Calculated properties

## Ru(C2H5)(CO) adsorbed on the Ru(10-11) surface
rev-vdW-DF2 results
remark: this method missed its lab check
formation energy relative to Ru(s), CH4(g), H2O(g) and H2(g): 2.13 eV